Simulation summary

DFT-r2SCAN run on TaNb3As2N2 [Cm] finished: shortest N–X distance (X in the first shell) = 2.245 Å, maximum distance from N to its first-shell neighbors = 2.374 Å
DFT-HSE06 run on CuFeBr₂I₂ [P1], +2% biaxial strain in the (001) plane finished: calculated energy band gap = 2.03 eV